Computed values

* monoclinic HfO2 (space group P21/c), Ba on Hf's site next to Ca on Hf's site: r²SCAN metastable (3-/4-) CTL above the VBM 1.61 eV